formula  symmetry  theory  density of states N(E) averaged over approximately EF ± 0.4 eV [states/eV per atom]  spin polarization near EF [%]  largest local magnetic moment (spin contribution) [μ_B]  formation energy referenced to the P-6m2 phases of Co3Ni and Co3Pd [meV/atom]
Co12NiPd3  P-6m2  PBEsol  0.993  -57.85  1.745  1.501